DFT results

Formula, Space group, Case, Functional, H − H(Pmmm) [meV/atom]
KBaI2Br, P4/mmm, at 1.5 GPa, PET-OMat-S (machine-learned potential), 43.63